Computed values

Crystal & System & Theory & Remark & Result \\
\hline
hydroxylated hexagonal La2O3(0001), with 10.0 OH per nm² & surface O atom (bonded to H and 2 La, and to Al of the adsorbate; 0.2 Å above the adsorbate-free surface's top heavy atom) beside the adsorbed product of the step O-AlCl2* + H2O → O-AlCl(OH)* + HCl (earlier: AlCl3 monomer binds at O-H and loses Cl as HCl), coverage 0.83 per nm² & r2SCAN+rVV10 & one of several forms of this termination; the surface is metastable, as it has a lower form; the product may have lower forms & O–H bond length 0.96 Å; d$_{min}$(O–La) 2.61 Å; longest O–La bond length 2.75 Å; surface–adsorbate O–Al bond length 1.80 Å \\
hydroxyl-terminated wurtzite ZnO(0001) with bridging OH at a surface density of 5.6 nm⁻² & surface O atom (bonded to H and Zn, and to Al of the adsorbate; donating an H bond to O; 0.7 Å above the adsorbate-free surface's top heavy atom) beside reacted AlMe3 (split into C2H6Al (on O) and CH3 (on Zn)), adsorbed at a surface density of 0.92 × 10¹⁴ per cm² & r2SCAN+rVV10 & the slab has an unscreened polarization field; other products may be lower & O–H bond length 0.99 Å; O–Zn bond length 1.98 Å; surface–adsorbate O–Al bond length 1.79 Å; H···acceptor distance of the hydrogen bond donated to O 1.72 Å \\